åkermanite-type CuO7Si2Sr2 by r²SCAN -> formation energy -2.82 eV/atom
Nb2O5 (C2, No. 5) by r²SCAN -> formation energy -2.54 eV/atom [observed: Nb2O5 (high-temperature form, P2/m): formation enthalpy -454 kcal/mol (298 K)]
MgRu2Sc3 (P4/mmm, No. 123) by r²SCAN -> formation energy -0.49 eV/atom
Au0.746Rh0.254 (Fm-3m, No. 225), configurationally random alloy by r²SCAN -> formation energy 0.11 eV/atom
MgTi0.625Ge0.375O3 (R-3, No. 148), configurationally random alloy by r²SCAN -> formation energy -2.89 eV/atom
BaSe3 (P-421m) by r2SCAN+rVV10 -> formation energy -1.27 eV/atom
La0.5Bi1.5Sn2O7 (Fd-3m), random alloy by r²SCAN (remark: The cell didn't keep the structure that is given, since the atoms of one kind of site moved 0.29 Å together, so its values are those of a distorted form) -> formation energy -1.93 eV/atom
BrClCo2Se2 (Pmm2, No. 25) by r2SCAN+rVV10 -> formation energy -0.49 eV/atom
3R-AgFeO2 by r2SCAN+U -> formation energy -1.17 eV/atom
Al2MgSe4 (R-3m, No. 166) by r2SCAN+rVV10 -> formation energy -1.13 eV/atom
Ca0.492Sr0.508O (Fm-3m, No. 225), configurationally random alloy by r²SCAN -> formation energy -3.06 eV/atom
Zn0.125Mg0.875Al2O4 (Fd-3m, No. 227), configurationally random alloy by r²SCAN -> formation energy -3.21 eV/atom
NiP4Si3 (I-42m, No. 121) by r²SCAN -> formation energy -0.30 eV/atom
Ba0.108Ca0.892O (Fm-3m, No. 225), configurationally random alloy by r²SCAN -> formation energy -3.12 eV/atom
SnSe0.75Te0.25 (Pnma, No. 62), configurationally random alloy by r2SCAN+rVV10 -> formation energy -0.42 eV/atom
EuO8Tc2 (P-3m1, No. 164) by r2SCAN+rVV10 -> formation energy -1.97 eV/atom
Cu3VAsO8 (P-1, No. 2), configurationally random alloy by r²SCAN -> formation energy -1.39 eV/atom
GaSnICl4 (C2/m) by r2SCAN+rVV10 -> formation energy -1.14 eV/atom
Ga3InO6 (Cm, No. 8) by r²SCAN -> formation energy -1.93 eV/atom
Ru3Si4Zr2 (C2/c, No. 15) by r²SCAN -> formation energy -0.92 eV/atom
As2F12Mn (P-1, No. 2) by r2SCAN+U+rVV10 -> formation energy -2.44 eV/atom
AuSe2Br (Cm) by r2SCAN+rVV10 -> formation energy -0.12 eV/atom
MoS1.267Te0.733 (P6_3/mmc, No. 194), configurationally random alloy by r2SCAN+rVV10 -> formation energy -0.71 eV/atom
Ca2Cu (Pnma) by r2SCAN+rVV10 -> formation energy -0.07 eV/atom
pre-perovskite O3PbTi (I4/m, No. 87) by r²SCAN -> formation energy -2.54 eV/atom [observed: O3PbTi (macedonite, P4mm): formation enthalpy -1198.7 kJ/mol (298.15 K)]
FO4Sb3 (P2_1/c, No. 14) by r²SCAN -> formation energy -1.60 eV/atom
FeNi2O6Pd (R3, No. 146) by r²SCAN -> formation energy -1.05 eV/atom
ZnSn0.625Ge0.375As2 (I-42d, No. 122), configurationally random alloy by r2SCAN+rVV10 -> formation energy -0.23 eV/atom
MoFe2P12 (Pbcn) by r²SCAN -> formation energy -0.36 eV/atom
GeSeTe (P1, No. 1) by r2SCAN+rVV10 -> formation energy -0.10 eV/atom
CuPt-ordered In2AsP (R3m) by r2SCAN+rVV10 -> formation energy -0.35 eV/atom
PdSe4V (C2/m, No. 12) by r2SCAN+rVV10 -> formation energy -0.54 eV/atom